Simulation summary

RPBE gives S_i in cubic Co [Fm-3m] (FM, lowest-energy site, S coordinated by 6 Co) a nearest S–Co separation of 2.05 Å and a distance from S to the nearest ideal Co lattice site of 1.78 Å.
ωB97X-D3(BJ) gives gaseous Co(C2Me2)(CO)2(NO)⁺ (doublet, cation of: (2-butyne)dicarbonyl(nitrosyl)cobalt) a shortest Co–C bond length (central atom to ligand) of 1.943 Å, a longest centre–ligand distance r_max(Co–C) of 2.202 Å, a Co–N distance of 1.800 Å, a C–Co–C valence angle of 98 degrees, a smallest C-Co-C2Me2 angle of 107 degrees and a largest C-Co-C2Me2 angle of 112 degrees.
r2SCAN meta-GGA gives solute Fe atoms in hexagonal NbN [P-6m2] (chemical potentials bounded by the elemental phases or spontaneous vacancy formation, competing compounds not considered) (remark: not checked against measurements) a Nb-rich equilibrium activation enthalpy of interstitial diffusion, with its most stable site as the zero of energy of 7.16 eV and a N-rich equilibrium activation enthalpy of interstitial diffusion, with its most stable site as the zero of energy of 9.82 eV.
rev-vdW-DF2//r2SCAN+rVV10 gives the ligand transfer F* + BCl3 → Cl* + BFCl2, which hands Cl to a top In atom (originally bonded to 6 F; already with 2 Cl in place of as many F) on InF3(01-12) (1.17 nm² cell) (remark: not checked against measurements; a state may be metastable) a reaction energy ΔE = E(separated products) − E(separated reactants), lowest-energy surface structure found of -0.51 eV.
HSE06 on r2SCAN+rVV10 geometries gives a freestanding Hf0.5Zr0.5O2 membrane with (110) faces and 8 cation layers, derived from the tetragonal P42/nmc polymorph (3.6 × 3.6 × 5.2 Å cell setting, Hf/Zr ordered in alternate layers, 2 O removed per 26 Å² of each surface and 2 F added per atom removed) (remark: not checked against measurements; the bare film is only metastable; it may have no barrier to the lower form; only metastable) a reaction energy relative to the bare film per O replaced by 2 F, consuming HF and releasing H2O (negative if favorable) of -2.489 eV and a change in ionization potential relative to the bare film (from the bulk VBM, averaged over both surfaces) of 0.31 eV.
HSE06 (relaxed in HSE06) predicts that one H atom captured in an O vacancy in a-InWZnO_x (In:W:Zn = 3:1:2) (averaged over sites) (remark: a learned potential made the glass; not checked against measurements; leaves out levels buried in the valence band, so may be too shallow) has an occupied defect Kohn–Sham eigenvalue relative to the CBM, charge -1 of -1.59 eV.
ωB97M-V/C-PCM//B3LYP-D4 gives the aqueous cleavage of the Ge-H bond of GeH3-H by OH⁻ with N(CH3)4⁺ (3 further explicit waters, etchant at 1 mol/L, its parts already together, associative path) (remark: this method missed its lab check; no saddle was found, so a constrained structure stands in for it) a free energy of the second transition state (Ge–H bond breaking) relative to the isolated reactants at 25 °C of 109.2 kJ/mol.
harmonic transition-state theory on rev-vdW-DF2 gives SiH2CH3(ads) → CH3(ads) + SiH2(ads) on Pt(111) (remark: this method missed its lab check on barriers; the path may rise further; only an estimate, as no saddle converged; further bonds break past the saddle) a 200 °C forward rate constant, log10(k/s⁻¹) of 11.9, a 300 °C forward rate constant, log10(k/s⁻¹) of 11.9, a 400 °C forward rate constant, log10(k/s⁻¹) of 11.9 and a log10 of the reverse rate coefficient in s⁻¹ per surface site at 300 °C, for unit coverages of the reacting species of 7.2.